Computed values

- monoclinic GaTlI4 (space group P2_1/c), (001) surface: r2SCAN+rVV10 surface energy 0.12 J/m^2
- orthorhombic copper(II) chromate (CuCrO4) (space group Imma), (001) surface: r2SCAN+U surface energy 0.18 J/m^2
- rhombohedral Co8V5Ti3Li3Si8 (space group R3m), (11-20) surface, spin polarization neglected: r²SCAN surface energy 2.90 J/m^2
- tetragonal VTbSi (space group P4/nmm), (001) surface: r²SCAN surface energy 0.80 J/m^2
- rhombohedral Re5W3Zr4 (space group R-3m), (02-21) surface: PBEsol surface energy 3.20 J/m^2
- tetragonal ordered Sr0.5Ca0.5S (space group P4/mmm), (110) surface: r2SCAN+rVV10 surface energy 0.56 J/m^2
- trigonal Ta2LiS6 (space group P-31m), (20-21) surface: r2SCAN+D4 surface energy 0.17 J/m^2
- orthorhombic potassium trichlorostannate (KSnCl3) (space group Pna2_1), (013) surface: r2SCAN+rVV10 surface energy 0.21 J/m^2
- tetragonal ZnCa2Sb2 (space group I-42d), (110) surface: r2SCAN+rVV10 surface energy 0.77 J/m^2
- orthorhombic InTlF4 (space group Pbcm), (100) surface: r²SCAN surface energy 0.15 J/m^2
- NaGaSe2 (space group I-42d), (110) surface: r2SCAN+rVV10 surface energy 0.48 J/m^2
- tetragonal TaHf4C4N (space group I4/m), (310) surface: r²SCAN surface energy 1.74 J/m^2
- tetragonal NbCu2CsO4 (space group I4/mcm), (110) surface: r²SCAN surface energy 0.20 J/m^2
- trigonal GaPt3Ge5 (space group P3m1), (0001) surface: r²SCAN surface energy 0.61 J/m^2
- AlB2-type magnesium diboride (space group P6/mmm), (10-11) surface: PBEsol surface energy 1.99 J/m^2
- monoclinic ordered Ni2Ge0.5Si0.5 (space group P2_1/m), (001) surface, spin polarization neglected: r²SCAN surface energy 1.70 J/m^2